Calculated properties

compound; system; method; remark; result
dissociation step *Al(CH3)Cl2 → *AlCl2 + *CH3 on the (110) facet of NiAl terminated by both Al and Ni; -; rev-vdW-DF2; this method missed its lab check; "Ea from the adsorbed reactant 0.72 eV; TS energy vs. gas-phase reactant -0.82 eV"
splitting of adsorbed HF into fluorine and hydrogen adatoms on the nickel-terminated (100) face of delta-phase Ni2Si (axes chosen so that b < a < c); -; rev-vdW-DF2; this method missed its lab check; "Ea from the adsorbed reactant 0.51 eV; TS energy vs. gas-phase reactant 0.21 eV"
the reaction Ti(C2H5)Cl3* → TiCl3* + C2H5* on Al-terminated Al3Ti(110); -; rev-vdW-DF2; this method missed its lab check; Ea from the adsorbed reactant 0.67 eV
the reaction Al(CH3CH(CH2)CH3)(Me-amd)* → Al(Me-amd)* + CH3CH(CH2)CH3* on Al/Sc-terminated Al3Sc(111); Me-amd: N,N'-dimethylacetamidinate; optB88-vdW//rev-vdW-DF2; the same calculation in rev-vdW-DF2 missed its lab check; Ea from the adsorbed reactant 1.26 eV
the reaction CH3NC(CH3)NCH* → CH3NC(CH3)NC* + H* on Al/Rh-terminated RhAl(110); -; RPBE//rev-vdW-DF2; -; Ea from the adsorbed reactant 0.74 eV
the reaction COH* → CO* + H* on Ir(111); -; optB88-vdW//rev-vdW-DF2; the same calculation in rev-vdW-DF2 missed its lab check; Ea from the adsorbed reactant 1.11 eV
reaction CoO(iPr-amd)* → Co(iPr-amd)* + O* on Co(0001); iPr-amd: N,N'-diisopropylacetamidinate; RPBE//rev-vdW-DF2; "the saddle has no imaginary mode on a rigid slab; the barrier may be far too high, as the path may not begin at the reactant's lowest pose"; Ea from the adsorbed reactant 1.13 eV
CH3C(CH2)C(C)CH2* → CH2C(C)C(CH2)CH2* + H* on Ru(10-15); -; rev-vdW-DF2; this method missed its lab check; Ea from the adsorbed reactant 0.74 eV
Mo(CH2CHCH2)* → Mo(CH2CCH2)* + H* on Mo(111); -; r²SCAN+rVV10//rev-vdW-DF2; the same calculation in rev-vdW-DF2 missed its lab check; Ea from the adsorbed reactant 0.80 eV
the reaction CH3NH2* → CH2NH2* + H* on Si-terminated PtSi(011) (axes b < a < c); -; rev-vdW-DF2; "this method missed its lab check; the barrier may be too low, as DFT didn't follow the whole path; a much lower path may exist"; "Ea from the adsorbed reactant 1.54 eV; TS energy vs. gas-phase reactant 0.04 eV"
*CH3C(N)NH → *CH3C(N)N + *H on the Al/Co-terminated CoAl(110) facet; -; RPBE//rev-vdW-DF2; -; Ea from the adsorbed reactant 1.05 eV
cleavage of hydrogen from surface-bound CH3NH, with CH3N and H both staying adsorbed, on NbSi2(10-12) terminated by silicon; -; rev-vdW-DF2; this method missed its lab check; Ea from the adsorbed reactant 1.19 eV
reaction Rh(CH2CHCCH2)(Cp)* → Rh(Cp)* + CH2CHCCH2* on Rh(111); -; rev-vdW-DF2; this method missed its lab check; Ea from the adsorbed reactant 0.11 eV
dissociation step *Ir(PF3)3 → *Ir(PF3)2 + *PF3 on the (110) facet of IrAl terminated by both Al and Ir; -; optB88-vdW//rev-vdW-DF2; "the same calculation in rev-vdW-DF2 missed its lab check; a lower path, on which other bonds change too, may exist"; Ea from the adsorbed reactant 0.65 eV
the reaction NH* → H* + N* on Hf/N-terminated HfN(100); -; r²SCAN+rVV10//rev-vdW-DF2; "the same calculation in rev-vdW-DF2 missed its lab check; the program warned about an electronic state"; Ea from the adsorbed reactant 2.12 eV
AlHBr2* → AlHBr* + Br* on W(110); -; optB88-vdW//rev-vdW-DF2; "the same calculation in rev-vdW-DF2 missed its lab check; the saddle is mainly another motion than the bond's breaking"; "Ea from the adsorbed reactant 0.02 eV; TS energy vs. gas-phase reactant -2.88 eV"
reaction Ti(CH3NCH2)(N(CH3)2)Cl2* → Ti(N(CH3)2)Cl2* + CH3NCH2* on Al-terminated γ-TiAl(110); -; rev-vdW-DF2; this method missed its lab check; Ea from the adsorbed reactant 0.63 eV
reaction N2* → 2 N* on Si-terminated CoSi2(111) precovered with 16.1 Si per nm²; 1.12 nm² of surface per periodic cell; rev-vdW-DF2; "this method missed its lab check on clean surfaces' barriers; the surface itself rearranges"; "Ea from the adsorbed reactant 1.58 eV; TS energy vs. gas-phase reactant 1.50 eV; TS energy shift, covered minus clean surface, gas-referenced -0.55 eV"
CH3N(C)CH2* → CH3N(C)CH* + H* on Ni(111); -; RPBE//rev-vdW-DF2; -; Ea from the adsorbed reactant 0.86 eV
the reaction BO* → B* + O* on Ni/Si-terminated NiSi(111); -; rev-vdW-DF2; "this method missed its lab check; the barrier may be too low, as DFT didn't follow the whole path"; Ea from the adsorbed reactant 1.37 eV
elementary step SiClN(CH3)2* → N(CH3)2* + SiCl* on Si-terminated RhSi(011) in the MnP structure (b < a < c setting); -; RPBE//rev-vdW-DF2; -; Ea from the adsorbed reactant 0.39 eV
cleavage of hydrogen from surface-bound Ta(C2H5)F4, with Ta(C2H4)F4 and H both staying adsorbed, on Al3Ta(110) terminated by aluminum; -; r²SCAN+rVV10//rev-vdW-DF2; "the same calculation in rev-vdW-DF2 missed its lab check; the barrier may be too low, as DFT didn't follow the whole path"; Ea from the adsorbed reactant 0.81 eV
cleavage of chlorine from surface-bound SiCl3N(CH3)2, with SiCl2N(CH3)2 and Cl both staying adsorbed, on NiSi2(111) terminated by silicon; -; rev-vdW-DF2; this method missed its lab check; "Ea from the adsorbed reactant 0.78 eV; TS energy vs. gas-phase reactant 0.17 eV"
dissociation step *CHCHCHCHCHC → *CHCHCH + *CHCHC on the (100) facet of TiN terminated by both N and Ti; -; rev-vdW-DF2; "this method missed its lab check; the saddle has no imaginary mode on a rigid slab"; Ea from the adsorbed reactant 1.82 eV
elementary step SiCl2CH3(ad) → CH3(ad) + SiCl2(ad) on TiSi(210) terminated by Si atoms (axis order b < c < a); -; optB88-vdW//rev-vdW-DF2; the same calculation in rev-vdW-DF2 missed its lab check; Ea from the adsorbed reactant 1.36 eV
cyclo[CH(SiH)CHCHCHCH]* to cyclo[CH(Si)CHCHCHCH]* + H* over Si-terminated C54-TiSi2(111); -; optB88-vdW//rev-vdW-DF2; the same calculation in rev-vdW-DF2 missed its lab check; Ea from the adsorbed reactant 0.56 eV
cleavage of bromine from surface-bound SiH3Br, with SiH3 and Br both staying adsorbed, on Mo5Si3(110) terminated by silicon; -; rev-vdW-DF2; "this method missed its lab check; the barrier may be too low, as DFT didn't follow the whole path; it probably has a faster way to split"; "Ea from the adsorbed reactant 0.53 eV; TS energy vs. gas-phase reactant -0.82 eV"
surface reaction MoO(ads) → Mo(ads) + O(ads) on Si-terminated t-MoSi2(112), t = tetragonal; -; r²SCAN+rVV10//rev-vdW-DF2; "the same calculation in rev-vdW-DF2 missed its lab check; the saddle has no imaginary mode on a rigid slab; a much lower path may exist"; Ea from the adsorbed reactant 1.24 eV
SiBr3I(a) → SiBr2I(a) + Br(a) on the Si-terminated (112) face of the tetragonal polymorph of WSi2; -; rev-vdW-DF2; "this method missed its lab check; an adsorbate has partly split; the barrier may be far too high, as the path may not begin at the reactant's lowest pose; the saddle is mainly another motion than the bond's breaking"; Ea from the adsorbed reactant 0.69 eV
elementary step CH3C* → CH2C* + H* on β-Mo2N(001) (Mo/N termination); -; rev-vdW-DF2; this method missed its lab check; Ea from the adsorbed reactant 0.36 eV
reaction Ru(cyclo[C(CHCH3)CHCHCHCH])(EtCp)* → Ru(EtCp)* + cyclo[C(CHCH3)CHCHCHCH]* on Ru/Si-terminated CsCl-type RuSi(110); -; optB88-vdW//rev-vdW-DF2; the same calculation in rev-vdW-DF2 missed its lab check; Ea from the adsorbed reactant 0.15 eV
CH3N* dissociation to CH2N* + H* over ε-TaN(10-11) with N termination; -; optB88-vdW//rev-vdW-DF2; the same calculation in rev-vdW-DF2 missed its lab check; Ea from the adsorbed reactant 0.85 eV